Calculated properties

r²SCAN+U predicts that the calcium manganese oxide Ca$_4$MnO$_5$ [#166] has a compression modulus of 124 GPa.
DFT (r2SCAN) predicts that B$_6$Bi$_4$O$_{15}$ [#15] has a compression modulus of 135 GPa.
r²SCAN+rVV10 gives SrInGeH [P3m1] a compression modulus of 47 GPa.
DFT (r2SCAN) predicts that the tantalum oxide TaO$_2$ [#88] has a compression modulus of 254 GPa.
DFT (r2SCAN) predicts that the yttrium ruthenium silicide YRuSi [#62] has a compression modulus of 138 GPa.
DFT (r2SCAN) gives the titanium gallium carbide Ti$_3$Ga$_2$C$_2$ [#164] a compression modulus of 146 GPa.
DFT (r2SCAN) predicts that the potassium zirconium oxide K$_4$Zr$_5$O$_{12}$ [#164] has a compression modulus of 139 GPa.
DFT (r2SCAN) predicts that AgRu(SO4)2 [C2/m] has a compression modulus of 53 GPa.